Computed values

[PBE0-D3(BJ)//ωB97X-D3(BJ)] gaseous NiCl(NH2), name: amidochloronickel (remark: not checked against measurements): vertical IP = 9.62 eV, vertical electron affinity (VEA) = 1.85 eV, EA_ad = 1.89 eV, negative-ion vertical detachment energy = 1.94 eV
[PBE0-D3(BJ)//ωB97X-D3(BJ)] gaseous Cu(NHMe), name: (methylamido)copper (remark: not checked against measurements): vertical IP = 7.47 eV, ionization energy (adiabatic) = 7.10 eV, vertical electron affinity (VEA) = 0.70 eV, EA_ad = 0.76 eV, negative-ion vertical detachment energy = 0.82 eV
[PBE0-D3(BJ)//ωB97X-D3(BJ)] gaseous Ti(OMe)4(OH2), name: aquatetramethoxotitanium (remark: not checked against measurements): vertical IP = 9.00 eV, ionization energy (adiabatic) = 8.20 eV, adiabatic EA (anion relaxes to weakly associated fragments) = 0.58 eV, vertical electron detachment energy of the weakly bound anionic fragment complex = 1.57 eV
[ωB97M-V//ωB97X-D3(BJ)] gaseous TeF5, name: tellurium pentafluoride (remark: not checked against measurements): vertical IP = 11.98 eV, ionization energy (adiabatic) = 10.75 eV, vertical electron affinity (VEA) = 4.22 eV, negative-ion vertical detachment energy = 5.94 eV